{"compound": "MgZnPdO4", "space_group": "Imma", "method": "r²SCAN", "strongest Raman line [cm-1]": 563, "strongest Raman line percent of area": 45, "strongest Raman line efficiency [×10⁻⁹ per cm per sr]": 2300, "total Raman efficiency [×10⁻⁹ per cm per sr]": 5200, "mean electronic permittivity": 5.78}
{"compound": "Sb2O(SO4)2", "space_group": "P41212", "method": "r²SCAN", "strongest Raman line [cm-1]": 77, "strongest Raman line percent of area": 10, "strongest Raman line efficiency [×10⁻⁹ per cm per sr]": 110, "total Raman efficiency [×10⁻⁹ per cm per sr]": 1100, "mean electronic permittivity": 3.19}
{"compound": "LaTeF", "space_group": "P-6m2", "method": "r²SCAN", "strongest Raman line [cm-1]": 112, "strongest Raman line percent of area": 100, "strongest Raman line efficiency [×10⁻⁹ per cm per sr]": 710, "total Raman efficiency [×10⁻⁹ per cm per sr]": 710, "mean electronic permittivity": 7.06}
{"compound": "h-BN", "measured": "electronic permittivity 4.95 (hexagonal, in the basal plane, 298 K, pyrolytic, infrared reflectance)", "method": "r2SCAN+rVV10 and r2SCAN", "strongest Raman line [cm-1]": 1371, "strongest Raman line percent of area": 97, "strongest Raman line efficiency [×10⁻⁹ per cm per sr]": 450, "total Raman efficiency [×10⁻⁹ per cm per sr]": 460, "mean electronic permittivity": 3.88}
{"compound": "Sr4OCl6", "space_group": "P63mc", "method": "r2SCAN+rVV10 and r2SCAN", "strongest Raman line [cm-1]": 393, "strongest Raman line percent of area": 14, "strongest Raman line efficiency [×10⁻⁹ per cm per sr]": 10, "total Raman efficiency [×10⁻⁹ per cm per sr]": 70, "mean electronic permittivity": 2.95}
{"compound": "GeTa2O6", "space_group": "Cc", "method": "r²SCAN", "strongest Raman line [cm-1]": 854, "strongest Raman line percent of area": 11, "strongest Raman line efficiency [×10⁻⁹ per cm per sr]": 310, "total Raman efficiency [×10⁻⁹ per cm per sr]": 2800, "mean electronic permittivity": 5.27}
{"compound": "K2CdO2", "space_group": "Pbcn", "method": "r²SCAN", "strongest Raman line [cm-1]": 440, "strongest Raman line percent of area": 18, "strongest Raman line efficiency [×10⁻⁹ per cm per sr]": 48, "total Raman efficiency [×10⁻⁹ per cm per sr]": 270, "mean electronic permittivity": 3.34}
{"compound": "Bi14Mo5O36", "space_group": "C2", "method": "r²SCAN", "strongest Raman line [cm-1]": 872, "strongest Raman line percent of area": 23, "strongest Raman line efficiency [×10⁻⁹ per cm per sr]": 800, "total Raman efficiency [×10⁻⁹ per cm per sr]": 3500, "mean electronic permittivity": 5.34}